{"compound": "EtOH adsorbed on α-cristobalite SiO2(101) with 4.9 Si-CH3 per nm²", "system": "adsorbed without dissociation, 0.61/nm²", "method": "r2SCAN+rVV10", "shortest hydrogen bond (O-H···O, from the adsorbate's H to the acceptor) [Å]": 2.10}